First-principles data

formula, system, method, remark, result
non-crystalline Ga-Zn oxide of metal composition Ga:Zn = 2:1, "Ga atom (neighbours O at 1.82, 1.87 and 1.89 Å; H at 1.59 Å; nearest metal Zn at 2.95 Å; 1.59 Å from the defect) at an O vacancy holding one H (charge +1; as H on metal; the missing O was bonded to 2 Ga and 1 Zn; nearest metals Ga at 1.9 Å, Zn at 2.0 Å, Ga at 2.5 Å, Ga at 2.5 Å and Zn at 3.5 Å)", LAK on r²SCAN geometries, such values missed their lab check; a learned potential made the glass; includes a lasting rearrangement of the glass, quadrupole coupling C_Q of ⁷¹Ga -12.8 MHz; field-gradient asymmetry η 0.67
amorphous InGaZnO4, "Ga atom (bonded to 5 O; 3.55 Å from the defect) at an O vacancy with one H 2.3 Å away (charge +1; as H on metal; the missing O was bonded to 1 In, 1 Ga and 2 Zn; the metals nearest to the vacant site are Ga at 2.0 Å, Zn at 2.2 Å, Zn at 2.4 Å, In at 3.0 Å and Ga at 3.1 Å)", r²SCAN, such values missed their lab check; a learned potential made the glass, quadrupole coupling C_Q of ⁷¹Ga -25.6 MHz; field-gradient asymmetry η 0.25
amorphous 2:3:1 indium-gallium-zinc oxide, "Ga atom (bonded to 5 O; 3.45 Å from the defect) at an O vacancy holding one H (charge +1; as H on metal; the missing O was bonded to 2 In, 1 Ga and 1 Zn; nearest metals Ga at 2.1 Å, In at 2.2 Å, Zn at 2.3 Å, In at 2.9 Å and Ga at 3.5 Å)", HSE06 on r²SCAN geometries, such values missed their lab check; a learned potential made the glass, quadrupole coupling C_Q of ⁷¹Ga -16.6 MHz
amorphous 2:1:1 indium-gallium-zinc oxide, "Ga atom (bonded to 4 O at 1.86 to 1.92 Å), defect-free, quenched sample 8", r²SCAN with semicore states, such values missed their lab check; a learned potential made the glass, quadrupole coupling C_Q of ⁷¹Ga 16.1 MHz